First-principles data

r2SCAN ΔSCF on r2SCAN+rVV10 geometries gives a C atom (in a molecule with no bond to the surface; bonded to 2 H, N and C; one of 4 alike) of intact adsorbed Hf(NEtMe)4 on trimethylsilylated α-cristobalite SiO2(101) (2.4 OSiMe3/nm², 2.4 OH/nm²) (coverage 0.61 per nm²) (remark: not checked against measurements; one of several forms of this termination) a C 1s CLS relative to C bonded to 2 H, one N and one C in an isolated Hf(NEtMe)4 molecule of -0.65 eV, an initial-state contribution to the C 1s core-level shift relative to C bonded to 2 H, N and C in gaseous Hf(NEtMe)4 of -0.12 eV and a final-state relaxation contribution to the C 1s XPS shift relative to C bonded to 2 H, N and C in the gas-phase Hf(NEtMe)4 molecule of -0.53 eV.
DD-r2SCAN predicts that a nitrogen interstitial paired with hafnium-site titanium in monoclinic HfO2 (net spin 1 μB at charge -2 and 0 μB at charge -3, in a metastable form at charge -2) (remark: one charge is never the lowest (negative U); the same atoms are lower as another defect; the host also self-traps holes; such barriers missed their lab check, and real ones can be far lower) has an activation barrier for capture of a hole at charge -3, Marcus model of 0.35 eV.